Calculated properties

DFT-PBEsol predicts that BaNiSn3 (space group I4mm) (on the lattice of SrNiSn3) has an average DOS within approximately ±0.2 eV of the Fermi level of 0.343 states/eV per atom, a direction-averaged Drude plasma frequency of 4.206 eV, an ab-plane unscreened plasma frequency of 4.468 eV, a bare c-axis plasma frequency ωp,c of 3.624 eV, an orientation-averaged ρλ product of 18.92 10⁻¹⁶ Ω m² and a bulk resistivity × MFP, basal plane of 16.99 10⁻¹⁶ Ω m².